Calculated properties

compound  space group  experiment  method  calculated VBM–CBM gap [eV]
cubic AlN  No. 216  band gap = 5.34 eV (zincblende)  HSE06@PBE  4.62